Computed values

CaNi2As2 in I4/mmm (r2SCAN structure) was studied in r²SCAN + SOC, where its product ρλ of resistivity and mean free path (constant mean free path, along a) equals 14.6 ×10⁻¹⁶ Ω m², its product ρλ of resistivity and mean free path (constant mean free path, along c) equals 9.47 ×10⁻¹⁶ Ω m² and its product ρλ of resistivity and mean free path (constant mean free path, from the conductivity's mean over directions) equals 12.3 ×10⁻¹⁶ Ω m².